{"compound": "gaseous Mo(C4H6)(CO)4⁺", "system": "doublet, cation of: (butadiene)tetracarbonylmolybdenum", "method": "ωB97X-D3(BJ)", "smallest molybdenum–carbon internuclear separation (central atom to ligand) [Å]": 2.082, "center-to-ligand d_max(Mo–C) [Å]": 2.364, "min ∠C-Mo-C [°]": 84, "max. bond angle C-Mo-C [°]": 168, "smallest C-Mo-C4H6 angle [degrees]": 96, "largest C-Mo-C4H6 angle [degrees]": 127}